gaseous dioxane⁺ (doublet, cation of: 1,4-dioxane) was studied in ωB97X-D3(BJ), where its C-H bond distance equals 1.101 Å, its internuclear distance of the C–C bond equals 1.602 Å and its C-O bond distance equals 1.386 Å.
Within ωB97X-D3(BJ), gaseous MeSH (name: methanethiol) is found to have a C-H bond distance of 1.090 Å, a d(C–S) of 1.809 Å and a S-H bond distance of 1.338 Å.
gaseous pyrazole was studied in ωB97X-D3(BJ), where its C-H bond distance equals 1.079 Å, its shortest distance between two bonded carbon atoms equals 1.375 Å, its max. bond length d(C-C) equals 1.413 Å, its r_min(N–C bond) equals 1.324 Å, its longest N–C bond length equals 1.352 Å and its N–N distance equals 1.339 Å.
Within ωB97X-D3(BJ), gaseous triaz (name: the neutral radical of the 1,3-diisopropyltriazenido ligand) is found to have a C-H bond distance of 1.101 Å, a shortest distance between two bonded carbon atoms of 1.525 Å, a max. bond length d(C-C) of 1.530 Å, a C-N bond distance of 1.475 Å and an internuclear distance of the N–N bond of 1.251 Å.
Within ωB97X-D3(BJ), gaseous CF2=CFCH=CH2⁻ (doublet, anion of: 1,1,2-trifluoro-1,3-butadiene) is found to have a C-H bond distance of 1.084 Å, a shortest distance between two bonded carbon atoms of 1.375 Å, a max. bond length d(C-C) of 1.415 Å, a r_min(C–F bond) of 1.381 Å and a longest C–F bond length of 1.395 Å.
Within ωB97X-D3(BJ), gaseous CF3OCH3 (name: methyl trifluoromethyl ether) is found to have a C-H bond distance of 1.091 Å, a r_min(C–O bond) of 1.339 Å, a longest C–O bond length of 1.435 Å, a r_min(C–F bond) of 1.329 Å and a longest C–F bond length of 1.349 Å.
gaseous c-C3H6⁺ (doublet, cation of: cyclopropane) was studied in ωB97X-D3(BJ), where its C-H bond distance equals 1.085 Å, its shortest distance between two bonded carbon atoms equals 1.476 Å and its max. bond length d(C-C) equals 1.834 Å.